Relaxed structures from a DFT study of CH3CH2I adsorbed on Ru(0001) precovered with 2.0 CH2CHCHCH2 per nm²

They can include metastable forms and reference structures, such as a clean host or a free molecule. Learned potentials proposed many of the starting structures, and made any amorphous part.

A slab (C10H17IRu64), relaxed in rev-vdW-DF2 with the first 32 atoms held:
92
Lattice="10.8425 0 0 -5.4212 9.3898 0 0 0 25" pbc="T T F"
Ru 0 1.565 6
Ru 2.711 1.565 6
Ru 5.421 1.565 6
Ru 8.132 1.565 6
Ru -1.355 3.912 6
Ru 1.355 3.912 6
Ru 4.066 3.912 6
Ru 6.777 3.912 6
Ru -2.711 6.26 6
Ru 0 6.26 6
Ru 2.711 6.26 6
Ru 5.421 6.26 6
Ru -4.066 8.607 6
Ru -1.355 8.607 6
Ru 1.355 8.607 6
Ru 4.066 8.607 6
Ru 1.355 0.783 8.138
Ru 4.066 0.783 8.138
Ru 6.777 0.783 8.138
Ru 9.487 0.783 8.138
Ru 0 3.13 8.138
Ru 2.711 3.13 8.138
Ru 5.421 3.13 8.138
Ru 8.132 3.13 8.138
Ru -1.355 5.477 8.138
Ru 1.355 5.477 8.138
Ru 4.066 5.477 8.138
Ru 6.777 5.477 8.138
Ru -2.711 7.825 8.138
Ru 0 7.825 8.138
Ru 2.711 7.825 8.138
Ru 5.421 7.825 8.138
Ru -4.055 8.596 10.229
Ru 0.014 1.56 10.257
Ru 2.714 1.565 10.265
Ru 5.417 1.552 10.265
Ru 8.133 1.561 10.267
Ru -1.335 3.912 10.269
Ru 1.356 3.906 10.285
Ru 4.064 3.922 10.257
Ru 6.776 3.907 10.267
Ru 5.416 6.243 10.275
Ru -2.705 6.261 10.279
Ru 0.002 6.25 10.27
Ru 2.713 6.257 10.277
Ru -1.363 8.609 10.282
Ru 1.366 8.608 10.26
Ru 4.064 8.6 10.281
Ru 4.066 0.793 12.335
Ru 6.809 0.769 12.308
Ru 2.728 3.111 12.334
Ru 8.139 3.123 12.298
Ru -1.383 5.47 12.324
Ru 4.047 5.514 12.333
Ru -2.708 7.827 12.329
Ru -0.001 7.837 12.345
Ru 2.739 7.841 12.31
Ru 5.407 7.809 12.336
Ru 1.362 0.762 12.411
Ru 9.431 0.774 12.35
Ru -0.025 3.131 12.394
Ru 5.434 3.09 12.382
Ru 1.355 5.477 12.357
Ru 6.807 5.464 12.386
C -4.238 8.748 14.141
C 4.107 2.455 14.171
H 9.76 0.924 14.345
C -0.112 1.516 14.295
C 5.45 4.586 14.347
H 5.644 8.159 14.317
H 3.159 3.03 14.395
H 4.493 5.17 14.412
C 1.1 0.765 14.511
C 5.342 3.163 14.504
H 4.034 1.433 14.595
C -0.221 2.928 14.559
C 6.677 5.314 14.557
H -3.378 8.2 14.576
I 0.4 6.591 14.679
H -1.196 3.287 14.906
H 6.137 2.634 15.037
H 7.507 4.727 14.97
H 6.584 6.298 15.022
H 6.839 0.238 15.064
H 1.887 1.21 15.129
H 0.628 3.396 15.07
H 2.901 7.581 15.18
C 2.043 7.724 15.854
C 1.632 9.156 16.043
H 7.874 0.344 16.505
H 0.744 9.254 16.686
H 2.145 7.135 16.774

A slab (C10H17IRu64), relaxed in rev-vdW-DF2 with the first 32 atoms held:
92
Lattice="10.8425 0 0 -5.4212 9.3898 0 0 0 25" pbc="T T F"
Ru 0 1.565 6
Ru 2.711 1.565 6
Ru 5.421 1.565 6
Ru 8.132 1.565 6
Ru -1.355 3.912 6
Ru 1.355 3.912 6
Ru 4.066 3.912 6
Ru 6.777 3.912 6
Ru -2.711 6.26 6
Ru 0 6.26 6
Ru 2.711 6.26 6
Ru 5.421 6.26 6
Ru -4.066 8.607 6
Ru -1.355 8.607 6
Ru 1.355 8.607 6
Ru 4.066 8.607 6
Ru 1.355 0.783 8.138
Ru 4.066 0.783 8.138
Ru 6.777 0.783 8.138
Ru 9.487 0.783 8.138
Ru 0 3.13 8.138
Ru 2.711 3.13 8.138
Ru 5.421 3.13 8.138
Ru 8.132 3.13 8.138
Ru -1.355 5.477 8.138
Ru 1.355 5.477 8.138
Ru 4.066 5.477 8.138
Ru 6.777 5.477 8.138
Ru -2.711 7.825 8.138
Ru 0 7.825 8.138
Ru 2.711 7.825 8.138
Ru 5.421 7.825 8.138
Ru 1.367 3.898 10.25
Ru 2.712 1.55 10.281
Ru 0.008 1.565 10.29
Ru 5.421 1.57 10.286
Ru 8.146 1.563 10.276
Ru -1.34 3.912 10.269
Ru 4.074 3.908 10.26
Ru 6.779 3.915 10.273
Ru -2.708 6.252 10.278
Ru 0 6.264 10.259
Ru 2.718 6.265 10.264
Ru 5.425 6.258 10.274
Ru -4.069 8.623 10.257
Ru -1.348 8.608 10.264
Ru 1.368 8.598 10.261
Ru 4.07 8.605 10.267
Ru 1.353 0.808 12.344
Ru 6.786 0.796 12.348
Ru -0.017 3.137 12.347
Ru 2.729 3.118 12.321
Ru 5.455 3.151 12.318
Ru 8.116 3.156 12.312
Ru -1.341 5.444 12.34
Ru 0.029 7.83 12.303
Ru 2.717 7.827 12.317
Ru 5.422 7.803 12.343
Ru 4.085 0.791 12.383
Ru 9.496 0.802 12.353
Ru 1.343 5.509 12.37
Ru 4.078 5.476 12.388
Ru 6.783 5.461 12.35
Ru -2.691 7.806 12.375
C 0.116 4.661 14.181
C -4.047 7.171 14.164
C 2.638 4.692 14.31
C -2.737 9.327 14.323
H 1.709 0.502 14.385
H 0.126 3.548 14.391
H 2.612 3.564 14.355
H 5.836 7.728 14.391
C 1.37 5.344 14.494
C 3.915 5.32 14.55
C -2.824 7.902 14.495
C 3.889 0.7 14.554
H -0.785 5.102 14.648
H 6.733 6.154 14.599
I 8.136 0.396 14.686
H 4.705 4.676 14.947
H 4.729 0.148 14.995
H 3.761 1.699 14.981
H 1.345 6.29 15.045
H 3.878 6.313 15.016
H 8.541 3.073 15.128
H -2.03 7.395 15.052
H 6.04 2.787 15.188
C 8.046 2.412 15.856
C 6.614 2.763 16.133
H 6.541 3.77 16.584
H 8.675 2.225 16.736
H 6.133 2.051 16.821

A slab (C10H17IRu64), relaxed in rev-vdW-DF2 with the first 32 atoms held:
92
Lattice="10.8425 0 0 -5.4212 9.3898 0 0 0 25" pbc="T T F"
Ru 0 1.565 6
Ru 2.711 1.565 6
Ru 5.421 1.565 6
Ru 8.132 1.565 6
Ru -1.355 3.912 6
Ru 1.355 3.912 6
Ru 4.066 3.912 6
Ru 6.777 3.912 6
Ru -2.711 6.26 6
Ru 0 6.26 6
Ru 2.711 6.26 6
Ru 5.421 6.26 6
Ru -4.066 8.607 6
Ru -1.355 8.607 6
Ru 1.355 8.607 6
Ru 4.066 8.607 6
Ru 1.355 0.783 8.138
Ru 4.066 0.783 8.138
Ru 6.777 0.783 8.138
Ru 9.487 0.783 8.138
Ru 0 3.13 8.138
Ru 2.711 3.13 8.138
Ru 5.421 3.13 8.138
Ru 8.132 3.13 8.138
Ru -1.355 5.477 8.138
Ru 1.355 5.477 8.138
Ru 4.066 5.477 8.138
Ru 6.777 5.477 8.138
Ru -2.711 7.825 8.138
Ru 0 7.825 8.138
Ru 2.711 7.825 8.138
Ru 5.421 7.825 8.138
Ru -0.001 1.557 10.246
Ru 2.711 1.552 10.258
Ru 5.427 1.57 10.278
Ru 8.139 1.566 10.277
Ru -1.362 3.914 10.276
Ru 1.348 3.907 10.261
Ru 4.078 3.912 10.27
Ru 6.779 3.907 10.265
Ru 2.716 6.237 10.259
Ru -2.698 6.256 10.254
Ru 0.011 6.267 10.273
Ru 5.42 6.256 10.268
Ru -4.064 8.608 10.269
Ru -1.351 8.598 10.274
Ru 1.353 8.596 10.274
Ru 4.08 8.605 10.267
Ru 6.789 0.748 12.345
Ru 4.109 0.774 12.337
Ru 9.529 0.778 12.316
Ru -0.006 3.132 12.302
Ru -1.301 5.481 12.341
Ru 1.342 5.486 12.309
Ru 4.05 5.482 12.309
Ru -2.718 7.827 12.344
Ru -0.02 7.799 12.317
Ru 5.427 7.83 12.345
Ru 1.355 0.79 12.379
Ru 2.686 3.15 12.37
Ru 5.365 3.077 12.366
Ru 8.146 3.109 12.387
Ru 6.742 5.472 12.376
Ru 2.707 7.783 12.353
C 4.441 2.245 14.249
C -3.961 6.958 14.157
C -2.691 4.783 14.293
H -1.73 5.386 14.335
H 4.3 1.134 14.408
H -2.993 7.522 14.353
C 1.56 1.08 14.513
C 1.915 2.496 14.543
C 3.23 3.033 14.515
C 8.284 3.368 14.544
C 6.943 5.537 14.494
H 6.045 7.517 14.622
I 2.336 9.076 14.681
H 5.335 2.514 14.836
H 1.127 3.201 14.841
H 2.337 0.403 14.894
H -1.582 3.031 14.908
H 3.368 4.045 14.91
H 0.585 0.866 14.969
H 7.446 2.883 15.058
H 6.129 5.084 15.069
H 1.415 6.002 15.079
H -0.14 8.002 15.197
C 0.726 7.887 15.867
C 1.182 6.469 16.055
H 0.378 5.866 16.517
H 2.07 6.399 16.701
H 0.616 8.478 16.785

A slab (C10H17IRu64), relaxed in rev-vdW-DF2 with the first 32 atoms held:
92
Lattice="10.8425 0 0 -5.4212 9.3898 0 0 0 25" pbc="T T F"
Ru 0 1.565 6
Ru 2.711 1.565 6
Ru 5.421 1.565 6
Ru 8.132 1.565 6
Ru -1.355 3.912 6
Ru 1.355 3.912 6
Ru 4.066 3.912 6
Ru 6.777 3.912 6
Ru -2.711 6.26 6
Ru 0 6.26 6
Ru 2.711 6.26 6
Ru 5.421 6.26 6
Ru -4.066 8.607 6
Ru -1.355 8.607 6
Ru 1.355 8.607 6
Ru 4.066 8.607 6
Ru 1.355 0.783 8.138
Ru 4.066 0.783 8.138
Ru 6.777 0.783 8.138
Ru 9.487 0.783 8.138
Ru 0 3.13 8.138
Ru 2.711 3.13 8.138
Ru 5.421 3.13 8.138
Ru 8.132 3.13 8.138
Ru -1.355 5.477 8.138
Ru 1.355 5.477 8.138
Ru 4.066 5.477 8.138
Ru 6.777 5.477 8.138
Ru -2.711 7.825 8.138
Ru 0 7.825 8.138
Ru 2.711 7.825 8.138
Ru 5.421 7.825 8.138
Ru 4.065 8.604 10.243
Ru 0.007 1.573 10.278
Ru 2.721 1.559 10.274
Ru 5.439 1.569 10.273
Ru 8.139 1.571 10.275
Ru -1.339 3.918 10.263
Ru 1.365 3.896 10.259
Ru 4.063 3.921 10.271
Ru 6.779 3.909 10.259
Ru -2.702 6.26 10.265
Ru 0 6.263 10.278
Ru 2.732 6.261 10.271
Ru 5.425 6.254 10.27
Ru -4.068 8.597 10.254
Ru -1.35 8.594 10.265
Ru 1.361 8.603 10.284
Ru 4.071 0.794 12.299
Ru 9.507 0.787 12.337
Ru 0.027 3.108 12.314
Ru 2.725 3.113 12.317
Ru 5.367 3.139 12.344
Ru 4.081 5.45 12.318
Ru -1.356 5.487 12.325
Ru 6.781 5.472 12.337
Ru 0.008 7.821 12.32
Ru 2.709 7.824 12.331
Ru 1.384 0.832 12.351
Ru 6.761 0.763 12.391
Ru 8.182 3.141 12.396
Ru 1.364 5.467 12.354
Ru 5.405 7.797 12.399
Ru -2.673 7.86 12.404
C 7.963 4.538 14.172
C 4.346 8.677 14.177
H 1.408 0.45 14.343
H 9.751 0.411 14.344
C 6.688 2.365 14.282
H 5.726 2.97 14.33
C -3.973 8.704 14.292
H 6.993 5.102 14.35
C 7.899 3.118 14.503
C 5.608 8.029 14.505
C 6.552 0.956 14.551
H -2.04 5.09 14.632
C -2.689 8.112 14.568
H 3.451 8.216 14.627
H 5.564 0.622 14.887
H -1.901 8.791 14.907
I 1.137 5.931 14.965
H 7.375 0.474 15.092
H 8.695 2.666 15.104
H 2.795 3.144 15.122
H 5.597 7.11 15.099
H -2.693 7.153 15.099
H 0.29 3.395 15.284
C 0.965 3.916 15.981
C 2.312 3.258 16.11
H 2.194 2.244 16.532
H 2.988 3.825 16.768
H 0.465 4.142 16.931

A slab (C10H17IRu64), relaxed in rev-vdW-DF2 with the first 32 atoms held:
92
Lattice="10.8425 0 0 -5.4212 9.3898 0 0 0 25" pbc="T T F"
Ru 0 1.565 6
Ru 2.711 1.565 6
Ru 5.421 1.565 6
Ru 8.132 1.565 6
Ru -1.355 3.912 6
Ru 1.355 3.912 6
Ru 4.066 3.912 6
Ru 6.777 3.912 6
Ru -2.711 6.26 6
Ru 0 6.26 6
Ru 2.711 6.26 6
Ru 5.421 6.26 6
Ru -4.066 8.607 6
Ru -1.355 8.607 6
Ru 1.355 8.607 6
Ru 4.066 8.607 6
Ru 1.355 0.783 8.138
Ru 4.066 0.783 8.138
Ru 6.777 0.783 8.138
Ru 9.487 0.783 8.138
Ru 0 3.13 8.138
Ru 2.711 3.13 8.138
Ru 5.421 3.13 8.138
Ru 8.132 3.13 8.138
Ru -1.355 5.477 8.138
Ru 1.355 5.477 8.138
Ru 4.066 5.477 8.138
Ru 6.777 5.477 8.138
Ru -2.711 7.825 8.138
Ru 0 7.825 8.138
Ru 2.711 7.825 8.138
Ru 5.421 7.825 8.138
Ru 0.01 1.553 10.256
Ru 2.721 1.564 10.253
Ru 5.426 1.565 10.273
Ru 8.135 1.565 10.271
Ru -1.353 3.915 10.264
Ru 1.372 3.904 10.275
Ru 4.082 3.915 10.278
Ru 6.781 3.906 10.262
Ru 0.001 6.246 10.259
Ru -2.694 6.258 10.266
Ru 2.714 6.264 10.271
Ru 5.415 6.255 10.258
Ru -4.062 8.607 10.271
Ru -1.362 8.613 10.277
Ru 1.369 8.604 10.268
Ru 4.069 8.592 10.274
Ru 4.058 0.775 12.314
Ru 6.748 0.759 12.316
Ru 9.43 0.769 12.338
Ru 2.725 3.125 12.308
Ru -1.358 5.472 12.316
Ru 1.366 5.483 12.346
Ru 4.025 5.47 12.34
Ru -2.704 7.839 12.334
Ru -0.005 7.833 12.348
Ru 2.739 7.838 12.309
Ru 5.425 7.815 12.348
Ru 1.357 0.786 12.373
Ru 0.026 3.132 12.37
Ru 5.416 3.096 12.395
Ru 8.187 3.066 12.363
Ru 6.822 5.484 12.385
C 9.091 2.183 14.239
C 6.631 6.894 14.167
C 5.374 4.709 14.291
H 4.408 5.305 14.332
H 5.656 7.454 14.349
H 9.235 1.069 14.388
C 1.152 1.043 14.507
C 0.778 2.453 14.541
C -0.545 2.972 14.513
C 6.578 5.474 14.5
C 5.247 3.298 14.559
H -3.375 7.457 14.621
I 0.43 6.603 14.687
H 8.2 2.443 14.833
H 0.385 0.353 14.885
H 4.265 2.954 14.903
H 1.551 3.168 14.852
H -0.7 3.967 14.936
H 2.131 0.84 14.963
H 6.624 0.287 15.092
H 6.079 2.817 15.086
H 7.392 5.027 15.081
H 2.862 7.757 15.186
C 2 7.828 15.866
C 1.474 9.221 16.064
H 7.669 0.471 16.523
H 0.586 9.242 16.715
H 2.148 7.24 16.78
